1. rhombohedral ordered MgTe0.5Se0.5 in No. 160, ion: Cu, by: interstitial, directions: 1: a learned potential (on structures that it relaxed and DFT didn't) copper interstitial migration energy along the most favorable pathway (machine-learning potential) 0.63 eV
2. BaLa2O4 in Pnma, ion: Cu, by: interstitial, directions: 1: a learned potential (on structures that it relaxed and DFT didn't) copper interstitial migration energy along the most favorable pathway (machine-learning potential) 1.165 eV
3. TiGeO4 in Cmmm, ion: Cu, by: interstitial, directions: 1: a learned potential (on structures that it relaxed and DFT didn't) copper interstitial migration energy along the most favorable pathway (machine-learning potential) 0.193 eV
4. orthorhombic FeGa2O4 in No. 74, ion: Cu, by: interstitial, directions: 1: a learned potential (on structures that it relaxed and DFT didn't) copper interstitial migration energy along the most favorable pathway (machine-learning potential) 0.592 eV
5. orthorhombic NiIn2O4 in No. 74, ion: Cu, by: interstitial, directions: 1: a learned potential (on structures that it relaxed and DFT didn't) copper interstitial migration energy along the most favorable pathway (machine-learning potential) 0.516 eV